Calculated properties

mBEEF gives a neutral Sn antisite on the In site (site 6 of 6) in Ag2In6Sn (Cm) (27-atom simulation cell) a D(E) averaged from about 0.4 eV below to about 0.4 eV above E_F of 0.399 states/eV per atom.
mBEEF gives 6R-TaSe2 a D(E) averaged from about 0.4 eV below to about 0.4 eV above E_F of 0.538 states/eV per atom.
TASK gives a neutral Mg antisite on the Ta site in MgTaRu2 (Fm-3m) (32-atom simulation cell) a D(E) averaged from about 0.4 eV below to about 0.4 eV above E_F of 0.675 states/eV per atom.
vdW-DF3-opt1 predicts that YRu6As4 (P-6m2) has a D(E) averaged from about 0.4 eV below to about 0.4 eV above E_F of 0.563 states/eV per atom.
TM predicts that MgHf2Pd9 (P4/mmm) has a D(E) averaged from about 0.4 eV below to about 0.4 eV above E_F of 0.545 states/eV per atom.
DFT-PBEsol gives Cu2GeTe3 (Cm) a D(E) averaged from about 0.4 eV below to about 0.4 eV above E_F of 0.235 states/eV per atom, a VRH shear modulus G of 23.52 GPa, a Hill Young's modulus E_H of 62.22 GPa, a Hill-averaged Poisson ratio of 0.323, a v_L (polycrystal) of 3.818 km s⁻¹ and a polycrystalline shear wave velocity of 1.954 km s⁻¹.
DFT-PBEsol predicts that a neutral missing Ge atom (site 3 of 8) in Sn3Ge4 (Cm) (42-atom simulation cell) (remark: doubtful: it relaxed to a cell whose proportions differ from the given one's by over 8%) has a D(E) averaged from about 0.4 eV below to about 0.4 eV above E_F of 0.197 states/eV per atom.
vdW-DF3-opt2 predicts that Ni4ZnAl3 (P4/mmm) has a D(E) averaged from about 0.4 eV below to about 0.4 eV above E_F of 0.465 states/eV per atom.
DFT-PBEsol predicts that beta-ZrSi (Cmcm) has a D(E) averaged from about 0.4 eV below to about 0.4 eV above E_F of 0.336 states/eV per atom.
hybrid DFT (HSE06) predicts that Dy3PdIn5 (P-62m) has a D(E) averaged from about 0.4 eV below to about 0.4 eV above E_F of 0.263 states/eV per atom, a spin polarisation of the electronic states near the Fermi level of 7.47 % and a largest local magnetic moment (spin contribution) of 5.082 μ_B.
DFT (r2SCAN) predicts that Co substituting for Mn (14-fold site) in TiMn3Ir2Al2 (P-4m2) (sublattice concentration 1/12) (remark: doubtful) has a D(E) averaged from about 0.4 eV below to about 0.4 eV above E_F of 0.666 states/eV per atom, a spin polarisation of the electronic states near the Fermi level of -44.79 %, a cell spin magnetic moment of 36.3 μ_B and a largest local magnetic moment (spin contribution) of 3.499 μ_B.
DFT (r2SCAN) predicts that Hf substituting for Zr in Zr2ZnGa3 (R-3m) (sublattice concentration 1/8) has a D(E) averaged from about 0.4 eV below to about 0.4 eV above E_F of 0.430 states/eV per atom.
DFT (r2SCAN) predicts that Ta3Fe (Pm-3n) has a D(E) averaged from about 0.4 eV below to about 0.4 eV above E_F of 0.683 states/eV per atom.
rev-vdW-DF2 predicts that a neutral Cu interstitial in CuCo2Te4 (I4_1/amd) (28-atom simulation cell) has a D(E) averaged from about 0.4 eV below to about 0.4 eV above E_F of 0.462 states/eV per atom.
DFT (r2SCAN) gives a neutral Rh vacancy in MnRh2TeO8 (P2/m) (24-atom cell) (remark: doubtful) a D(E) averaged from about 0.4 eV below to about 0.4 eV above E_F of 0.273 states/eV per atom, a spin polarisation of the electronic states near the Fermi level of 69.23 %, a cell spin magnetic moment of 3.005 μ_B and a largest local magnetic moment (spin contribution) of 2.625 μ_B.
HISS predicts that a neutral H interstitial in Mg4Pd3 (R-3) (28-atom simulation cell) has a D(E) averaged from about 0.4 eV below to about 0.4 eV above E_F of 0.292 states/eV per atom.
optB88-vdW predicts that Cs2Tl2Te2S (P-1) has a D(E) averaged from about 0.4 eV below to about 0.4 eV above E_F of 0.327 states/eV per atom.
r2SCAN-L predicts that InCoF6 (R-3) (remark: doubtful: the run may have ended in a false, metastable or unconverged electronic or spin state) has a D(E) averaged from about 0.4 eV below to about 0.4 eV above E_F of 0.370 states/eV per atom and a spin polarisation of the electronic states near the Fermi level of -92.06 %.
HISS gives La substituting for Zr in C15 ZrCo2 (Fd-3m) (1 in 8) a D(E) averaged from about 0.4 eV below to about 0.4 eV above E_F of 0.656 states/eV per atom.
DFT (LDA) gives SnTiNb2S8 (C2) a D(E) averaged from about 0.4 eV below to about 0.4 eV above E_F of 0.447 states/eV per atom.
BEEF-vdW predicts that I substituting for S in 2H-NbS2 (sublattice concentration 1/16) (remark: doubtful: the cells may differ in a second way, such as a distortion that only some of them made, so their differences needn't come from the stated change) has a D(E) averaged from about 0.4 eV below to about 0.4 eV above E_F of 0.607 states/eV per atom.
hybrid DFT (HSE06) gives Au substituting for Pd (site 2 of 4) in Pd9AgBi2 (P4/mmm) (sublattice concentration 1/18) a D(E) averaged from about 0.4 eV below to about 0.4 eV above E_F of 0.320 states/eV per atom.
SG4 gives BaHg2AlGe (C2) a D(E) averaged from about 0.4 eV below to about 0.4 eV above E_F of 0.334 states/eV per atom.
DFT (r2SCAN) predicts that N substituting for Se in La5GaSe4 (I4/m) (1 in 12) has a D(E) averaged from about 0.4 eV below to about 0.4 eV above E_F of 0.414 states/eV per atom.
hybrid DFT (HSE06) gives La2O (P4/mmm) a D(E) averaged from about 0.4 eV below to about 0.4 eV above E_F of 0.729 states/eV per atom.
DFT (r2SCAN) gives a neutral missing Mg atom in CaMgRh2Ge2 (C2/m) (24-atom simulation cell) a D(E) averaged from about 0.4 eV below to about 0.4 eV above E_F of 0.450 states/eV per atom.
DFT (r2SCAN) predicts that a neutral Co antisite on the Pt site in Co2PtNi (P4/mmm) (32-atom simulation cell) has a D(E) averaged from about 0.4 eV below to about 0.4 eV above E_F of 0.815 states/eV per atom, a spin polarisation of the electronic states near the Fermi level of -66.47 %, a cell spin magnetic moment of 42.37 μ_B and a largest local magnetic moment (spin contribution) of 2.097 μ_B.
HSE06+D3(BJ) predicts that a neutral Te antisite on the Pt site (next to 2 S and 4 Te) in ordered PtS0.5Se0.75Te0.75 (P1) (24-atom simulation cell) has a D(E) averaged from about 0.4 eV below to about 0.4 eV above E_F of 0.184 states/eV per atom.
rev-vdW-DF2 gives Ti2Nb3CN4 (P-6m2) a D(E) averaged from about 0.4 eV below to about 0.4 eV above E_F of 0.474 states/eV per atom.
DFT-PBEsol predicts that a neutral O interstitial in La2H5 (I41/amd) (28-atom cell) (remark: doubtful: the average over energy may be far from the value at the Fermi level itself, and can even change the other way) has a D(E) averaged from about 0.4 eV below to about 0.4 eV above E_F of 0.143 states/eV per atom.
r2SCAN+D3(BJ) gives a neutral H interstitial in Zr4C2NO (R-3m) (32-atom simulation cell) a D(E) averaged from about 0.4 eV below to about 0.4 eV above E_F of 0.285 states/eV per atom.
DFT-PBEsol gives Sn substituting for Cr in C15 NbCr2 (sublattice concentration 1/16) a D(E) averaged from about 0.4 eV below to about 0.4 eV above E_F of 1.002 states/eV per atom.